DFT results

amorphous SiO$_2$ surface carrying 4.1 × 10¹⁴ OH/cm², band of the O-H stretch of hydrogen-bonded OH bonded to Si (the highest in wavenumber of 3 such; one mode per cell) at the reacting site before the step O-H* + O-SiMe2(NMe2)* → (O)2SiMe2* + HNMe2 (earlier: SiMe2(NMe2)2 binds at O-H and loses NMe2 as HNMe2), computational cell 1.5 nm² in area
functional: DFT (PBEsol)
remark: not checked against measurements; one small patch, and a learned potential made the glass; rough, from few k-points
IR band intensity per simulation cell (sum over both field directions parallel to the surface): 600 km/mol

the reaction Ni(PF3)4(g) + 3/2 AlH(CH3)2(g) → NiAl(s) + 1/2 Al(CH3)3(g) + 4 PF3(g) + 3/2 CH4(g)
functional: RPBE//rev-vdW-DF2
remark: this method missed its lab check, putting depositions too far uphill
electronic energy of reaction: -1.49 eV
reaction Gibbs energy at 200 °C with all gaseous species at partial pressures of 1 bar: -3.83 eV
reaction Gibbs energy at 300 °C with all gaseous species at partial pressures of 1 bar: -4.29 eV
reaction Gibbs energy at 400 °C with all gaseous species at partial pressures of 1 bar: -4.74 eV

amorphous HfSiO4, one H2O molecule, at one cell's lowest site, centred 2.46 Å from the nearest atom of the undisturbed glass, closest contact H to O 1.72 Å
functional: rev-vdW-DF2 on r2SCAN+rVV10 geometries
remark: not checked against measurements; a learned potential made the glass; for the intact gas, which may also react with the glass
dissolution energy (referenced to the free gas, negative if favorable): -1.55 eV

wurtzite GaN doped with Zn on 18.8% of cation sites and charge-compensated by vacancies on 6.25% of the N sites, 0 GPa, Ga$_{39}$Zn$_9$N$_{45}$ quasirandom supercell, single configuration
functional: DFT-LDA
remark: not checked against measurements; the gap is narrow, which makes responses unsure
clamped static relative permittivity perpendicular to the c axis: 10.07
static dielectric constant along c at fixed strain: 11.23